Compound, Space group, System, Theory, Remark, Average electron effective mass [m0]
WMo2Se6, No. 187, -, rev-vdW-DF2, -, 0.57
LaCuF6, No. 148, -, DFT (PBEsol), doubtful, 1.87
K2SiBr6, No. 87, -, HSE06 hybrid DFT, -, 0.50
Mg2AgF5, No. 63, -, r2SCAN meta-GGA, -, 0.57
La3CuHfS7, No. 173, -, DFT (PBEsol), -, 1.15
alpha-WCl6, -, -, r²SCAN+D3(BJ), doubtful, 1.12
CsKS, No. 62, on the lattice of RbKS, r2SCAN meta-GGA, -, 0.31
LuLiSSe, No. 12, -, r2SCAN meta-GGA, -, 0.63
scheelite-type SrWO4, -, +4.5% shear strain between [001] and [100], DFT (PBEsol), -, 2.95
MgMnO2, No. 11, -, DFT (PBEsol), doubtful, 1.81
CB4Cl6O, No. 160, at 1 GPa, HSE06+D3, doubtful, 2.00
wolframite InTaO4, -, -1% biaxial strain in the (010) plane, mBJ, -, 1.22
GaAlB2As4, P1, -, DFT (PBEsol), -, 0.24
Mg2Al2S2Se3, No. 164, -, r²SCAN+D3(BJ), -, 0.39
C5H5Cl3Ti, No. 11, at 1.5 GPa, HSE06+D3(BJ), doubtful: the cell may not be fully relaxed, 3.73
Ruddlesden-Popper Sr2SnO4, I4/mmm, at 6 GPa, LAK, -, 0.37
Mg2Pb3S3Se2, Imm2, -, HLE16, -, 0.43
C10H9N3, No. 2, at 2 GPa, rVV10, doubtful, 6.95
LiAuBr2, R-3m, -, HSE06 hybrid DFT, -, 0.42
BaTi2O5, No. 12, -, r2SCAN meta-GGA, -, 0.91
Pb2In2O5, No. 71, -, r2SCAN meta-GGA, -, 1.06
NaLiMgZrSe4, No. 10, "-1.5% uniaxial strain along [100], other dimensions held", DFT (PBEsol), -, 0.38
NaBeBi, No. 129, -, DFT (PBEsol), doubtful: two programs disagree under PBEsol, 0.34
Pb3SeO6, R-3, -, SCAN+rVV10, -, 0.50
Zn4Hg2S5Se, No. 156, -, r2SCAN meta-GGA, -, 0.10
CH3Cl3Sn, Pnma, at 6 GPa, rVV10, -, 0.62
C2H6IP, No. 61, -, rVV10, -, 1.51
Cs2BaPb2Te4, No. 12, +2.4% shear strain between [001] and [010], HSE06 hybrid DFT, -, 0.30
CsCl-type CsBr, Pm-3m, -1.6% biaxial strain in the (110) plane, EV93, -, 0.36
CaN6, No. 70, -3.6% biaxial strain in the (100) plane, r2SCAN meta-GGA, -, 0.83
C2H6N10O2, P-1, -, r²SCAN+D3(BJ), doubtful: two programs disagree under rVV10, 4.51
GaVO4, Cmmm, -, TASK, -, 0.87